Calculated properties

[HSE06] wurtzite GaN, As substituting for N neighboring P substituting for N (AsN–PN), charge +1, spin 1/2, about C1 symmetry, nucleus: Ga with 3 N at 1.92 to 1.93 Å and 1 P at 2.28 Å, 5.04 Å from the atom with the most spin (remark: the isotropic part lacks core polarization): ⁶⁹Ga isotropic hyperfine coupling = 83.2 MHz, b(⁶⁹Ga) (axial hf term, A∥ = a + 2b) = 22.3 MHz
[HSE06] monoclinic Ga₂O₃, Sb substituting for Ga (SbGa), charge +1, spin 1/2, on the Ga site with 6 O at a mean 2.00 Å, about Cs symmetry, nucleus: Ga with 4 O at 1.82 to 1.86 Å, 3.37 Å from the atom with the most spin, mean of 2 alike (remark: this charge is never the stable one; the isotropic part lacks core polarization): ⁶⁹Ga isotropic hyperfine coupling = 37.3 MHz, b(⁶⁹Ga) (axial hf term, A∥ = a + 2b) = 1.90 MHz